vdW-DF-cx gives ZrTi2N3 in Immm (remark: doubtful: it includes the strain energy of another functional's geometry) an excess enthalpy over a mechanical mixture of Fm-3m ZrN and Fm-3m TiN of 56.97 meV/atom.